First-principles data

r2SCAN+rVV10 gives a top Al atom (originally bonded to 5 F) on α-AlF₃(011̄2) (CN = 5 site) (1.92 nm² cell) a Bader charge of the Al atom of 2.66 e and a length of the Al atom's shortest bond to the surface of 1.73 Å. r2SCAN+rVV10 predicts that a top Al atom (originally bonded to 3 O) carrying 3 Cl and 2 CO (the surface has 3 H on its O atoms) on clean α-Al₂O₃(0001) (1.37 nm² cell) (remark: a state may be metastable) has a Bader charge of the Al atom of 2.53 e, a total Bader charge of the ligands of -2.58 e, an outward displacement of the Al atom of 2.22 Å, a length of the Al atom's shortest bond to the surface of 1.85 Å and a number of the Al atom's remaining bonds to the surface of 1.